Within transition-state theory on r²SCAN+rVV10, the reaction Si-O + H2 → Si-H + H-O of one molecule with one Si-O bond in methyl-terminated OSG (SiCOH) with Me/Si ≈ 0.67 (Si₂₇C₁₈O₄₅H₅₄ cell) (one representative site, d(Si–O) = 1.64 Å, ∠Si–O–Si = 134°, attacked Si bound to 3 O + 1 C, leaving O to 2 Si) (remark: not checked against measurements; the glass is a bond-switching model; may be several orders of magnitude too high; no tunnelling or back reaction) is found to have a log10 of the first-order rate constant in s⁻¹ at 25 °C for a molecule adjacent to the bond of -37.3 and a log10 of the number of reactions per bond per second at 25 °C when equilibrated with the gas at 1 bar of -40.7.

Within HISS, substitutional N at the O site in low-density amorphous InGaZnO₄ (ρ = 5.24 g/cm³) (remark: a learned potential made the glass; not checked against measurements, and a related check on crystals missed) is found to have a standard deviation σ of the site-resolved reaction energies for filling oxygen vacancies of charge 0 from ½N₂ to give defects of charge -1 with the Fermi level at the bottom of the conduction band of 0.58 eV and a standard deviation σ of the site-resolved reaction energies for filling oxygen vacancies of charge +2 from ½N₂ to give defects of charge -1 with the Fermi level at the bottom of the conduction band of 0.56 eV.

a free-standing ZrO₂ slab (parent phase: monoclinic P21/c, orientation: (100), cation layers: 6) (2 O_ads (peroxide)/28 Å² on each face) was studied in one-shot HSE06 on r²SCAN+rVV10 orbitals and geometries (remark: this method missed its lab check; the k-mesh can miss a band edge), where its IP (bulk VBM, average of both sides) equals 9.86 eV.

Within r²SCAN+rVV10, Ti-doped tetragonal ZrO₂ (P42/nmc) with 12.5% of the cation sites substituted (in-plane lattice fixed to the polar phase's (111) plane at -2% biaxial strain, most stable orientation of this phase, one Zr₂₈Ti₄O₆₄ special quasirandom structure) (remark: the tetragonal cell is distorted, and is tetragonal only on average) is found to have a Born effective charge Z* of Ti (average) of 5.35 e, a Born effective charge Z* of Zr (average) of 5.43 e and a Born effective charge Z* of O (average) of -2.71 e.

Within transition-state theory on optB88-vdW//r²SCAN+rVV10, PH3 adsorbed on Cl-terminated Si(100)-(2×1), one Cl per surface dimer atom (lateral cell area: 1.18 nm²) (remark: not checked against measurements) is found to have an Arrhenius E_des for intact molecular desorption at 250 °C of 0.08 eV, a log10 of the rate constant for non-dissociative desorption in s⁻¹ at 150 °C of 12.3, a log10 of the rate constant for non-dissociative desorption in s⁻¹ at 250 °C of 12.5, a log10 of the rate constant for non-dissociative desorption in s⁻¹ at 350 °C of 12.6 and a log10 of the rate constant for non-dissociative desorption in s⁻¹ at 450 °C of 12.7.

Within HSE06-D3(BJ)//r²SCAN+rVV10, the ligand transfer F* + Ga(CH3)3 → CH3* + GaF(CH3)2, which hands CH3 to a top Ga atom (originally bonded to 3 F and 2 O) on fluorinated beta-Ga₂O₃(010), 11.6 F/nm² (lateral cell area of 1.37 nm²) (remark: not checked against measurements; the product has a lower form; the surface is metastable, as it has a lower form) is found to have a reaction energy ΔE = E(separated products) − E(separated reactants) of 0.29 eV and a product desorption energy of 2.87 eV.

the fluorine–oxygen-vacancy complex in the vicinity of the Si(001)–Si₄O₅N₂ interface (within non-crystalline Si₄O₅N₂, 0.3 Å from interface no. 1) was studied in r²SCAN (remark: one site in one model; not checked against measurements), where its binding energy of F relative to a free F atom (positive if bound), charge state 0 before and after binding equals 4.64 eV, its binding energy referenced to a single F atom in vacuum (Fermi level midway between the Si VBM and CBM, positive for exothermic binding) equals 4.64 eV and its F detachment energy to a free atom (electron chemical potential at the Si conduction band bottom, positive if bound) equals 4.76 eV.

Within r²SCAN+rVV10, the reaction HfCl4 → HfCl3* + Cl* at a full inhibitor layer of aniline (bound by aniline → C6H6N* + ½ H2; 3.9 per nm²), less one molecule per cell, on Cu (100), bare (lateral cell area: 1.01 nm²) (remark: not checked against measurements) is found to have a ΔE_TS (vs. separated reactants) of -1.11 eV, an activation energy from the adsorbed state of 0.68 eV, a TS energy on the inhibited surface relative to that on the uninhibited surface, each at its best site of 0.25 eV and an adsorbed-product state energy with respect to the isolated reactants of -1.23 eV.

the gas-phase silylation SiHCl3 + SiHCl3 → Si2Cl6 + H2 was studied in transition-state theory with Eckart tunneling on r²SCAN-D4//ωB97X-D3(BJ) (remark: not checked against measurements), where its log10(k_∞/cm³ molecule⁻¹ s⁻¹) at 100 °C equals -52.0, its log10(k_∞/cm³ molecule⁻¹ s⁻¹) at 200 °C equals -44.3, its log10(k_∞/cm³ molecule⁻¹ s⁻¹) at 300 °C equals -39.1 and its log10(k_∞/cm³ molecule⁻¹ s⁻¹) at 400 °C equals -35.5.

single Ru atom on suspended single-layer InSe with one V_Se in the top face (adsorption geometry, approach from the underside) was studied in r²SCAN+rVV10, where its q_Bader(Ru) equals 0.45 e, its atomic moment of ruthenium by Hirshfeld analysis equals 2.52 μ_B, its net spin magnetization equals 4 μ_B and its r_min(Ru–Se) equals 2.57 Å.

Within r²SCAN-D4//ωB97X-D3(BJ), the gas-phase dissociative ionization e⁻ + AlH3(PMe3) → AlH3 + PMe3⁺ + 2 e⁻ (remark: not checked against measurements) is found to have an E_th (thermochemical, 0 K) of 8.75 eV.

Within PBE0-D3(BJ)/SMD//B3LYP-D4 with no outer waters, the formation of [Bi(C₃H₄N₂)(OH)(H₂O)₄]²⁺ and 3 H₂O from [Bi(H₂O)₈]³⁺ and C₃H₃N₂⁻ in aqueous solution (ligand, in any protonation state: pyrazole) (remark: the same calculation in ωB97M-V/SMD missed its lab check; the method's mean absolute error on like measurements is 8.8 log units) is found to have a log10 K_assoc at T = 25 °C of 24.4.